Computed values

| Crystal | Space group | Functional | Remark | Energy of mixing ΔE_mix (reference states: SrS3 and SrO3, both in space group Aea2) [meV/atom] |
|---|---|---|---|---|
| SrSO2 | No. 41 | MS1 | doubtful: the cell and its end members may not have kept one structure | -550.5 |